{"formula": "tetragonal Au6PdMg", "sg": "I4/mmm", "xc": "WC", "DOS within ~0.2 eV of E_F [states/eV per atom]": 0.305}
{"formula": "tetragonal PbHgCu2S4", "sg": "I-42m", "case": "at 4 gigapascals", "xc": "r2SCAN+SOC", "DOS within ~0.2 eV of E_F [states/eV per atom]": 0.170}
{"formula": "Co2Ni3Ag", "sg": "P4/mmm", "case": "+1.5% biaxial strain in the (001) plane", "xc": "DFT (LDA)", "DOS within ~0.2 eV of E_F [states/eV per atom]": 1.124, "near-E_F spin polarization [%]": -73.38, "maximum spin magnetic moment on a single atom [Bohr magnetons]": 1.805}
{"formula": "tetragonal NiPd2RuGe2", "sg": "P-4m2", "case": "uniaxial [001] strain of +1.5%, laterally clamped", "xc": "DFT-r2SCAN", "DOS within ~0.2 eV of E_F [states/eV per atom]": 0.747, "energy relative to the unstrained structure [meV atom⁻¹]": 2.883, "uniaxial stress σ (positive in tension) [GPa]": 4.080}
{"formula": "Sc2Cd", "sg": "P63/mmc", "xc": "DFT-PBEsol", "DOS within ~0.2 eV of E_F [states/eV per atom]": 0.832, "G_VRH [GPa]": 37.65, "Hill Young's modulus E_H [GPa]": 95.76, "elastic stiffness c11 [GPa]": 121.0, "elastic stiffness c12 [GPa]": 63.16, "elastic stiffness c13 [GPa]": 33.27}
{"formula": "Ba4MgSn", "sg": "P4/mmm", "xc": "DFT-PBEsol", "DOS within ~0.2 eV of E_F [states/eV per atom]": 0.798, "G_VRH [GPa]": 7.54, "Hill Young's modulus E_H [GPa]": 19.28, "elastic stiffness c11 [GPa]": 23.01, "elastic stiffness c12 [GPa]": 16.79, "elastic stiffness c13 [GPa]": 11.06}
{"formula": "trigonal Rh2Ir7", "sg": "P-31m", "xc": "r2SCAN+SOC", "DOS within ~0.2 eV of E_F [states/eV per atom]": 0.968}
{"formula": "tetragonal GaNi2Mo", "sg": "P4/mmm", "case": "constrained to the MoNi2Al lattice", "xc": "DFT-PBEsol", "DOS within ~0.2 eV of E_F [states/eV per atom]": 0.858, "isotropically averaged Drude plasma energy [eV]": 5.837, "ab-plane unscreened plasma frequency [eV]": 6.148, "ħω_p,c [eV]": 5.159, "orientationally averaged ρλ figure of merit [10⁻¹⁶ Ω m²]": 6.912, "bulk resistivity × MFP, basal plane [10⁻¹⁶ Ω m²]": 6.069}